Calculated properties

formula; symmetry; case; functional; remark; result; lab value
rhombohedral aluminium carbide; -; under biaxial strain of -1.5% in the (0001) plane; HSE06; -; calculated smallest direct gap 2.921 eV; -
ZrSi3O8; P2/m; -; PBEsol; -; volume 9.0 Å³ per atom; -
Ti2Sn3S5Se5; P3m1; +3% biaxial strain in the (0001) plane; PBE+D3(BJ); -; calculated band gap 0.00 eV; -
CoPt2NiSi2; R3m; external pressure of 12 GPa; SCAN; -; calculated band gap 0.00 eV; -
Chevrel-phase Mo6PbS8; -; under biaxial strain of -3% in the (0001) plane; PBEsol; doubtful; density of states within about 0.4 eV of the Fermi level 0.433 states/eV per atom; -
RuCo2PtAl4; Cmmm; -1.5% biaxial strain in the (001) plane; SevenNet-0 (machine-learned potential); -; volume 12.7 Å³ per atom; -
Li2AgSb; Cmcm; under biaxial strain of +0.8% in the (001) plane; LDA; -; "energy relative to the unstrained cell 0.544 meV/atom; mean in-plane stress, positive in tension 0.570 GPa"; -
WTe2; Pnma; -; rVV10; -; "lattice constant a 6.371 Å; lattice constant b 3.569 Å; lattice constant c 14.28 Å; density 8.982 g/cm³; mean distance to the nearest neighbour 2.791 Å"; WTe2 (Pmn21): density 9.43 g/cm³